First-principles data

We ran rev-vdW-DF2 on Sb_5 cluster on monolayer MoSe₂ (unreacted with the surface) (remark: the same calculation in r2SCAN+rVV10 missed its lab check) and found that its heaped or upright minus flat-lying energy difference is -0.82 eV. When Nb_6/β-Si₃N₄(0001) (bare surface) (unreacted with the surface) is calculated with rev-vdW-DF2 (remark: the same calculation in r2SCAN+rVV10 missed its lab check; an atom lies within the surface; the surface is metastable, as it has a lower form; the flat form isn't level), the heaped or upright minus flat-lying energy difference is -0.34 eV. We ran RPBE on a 3-atom Co cluster on TiN(111), with a full layer of O in the places of the next N, and H on one O in three (unreacted with the surface) (remark: the same calculation in r2SCAN+rVV10 missed its lab check; rests on an intact structure that is metastable against reacting with the surface; an idealized termination) and found that its heaped or upright minus flat-lying energy difference is -0.59 eV.